| Formula | Space group | Case | Functional | Result |
|---|---|---|---|---|
| Li2TaVO6 | P4/m | - | MS2 | hole effective mass (harmonic mean over directions) 1.805 mₑ |
| Sc7InN8 | C2/m, no. 12 | uniaxially strained by +1.5% along [010] | DFT-PBE | hole effective mass (harmonic mean over directions) 0.377 mₑ; elastic strain energy 2.260 meV per atom; stress along the uniaxial loading direction (positive for tension) 4.172 GPa |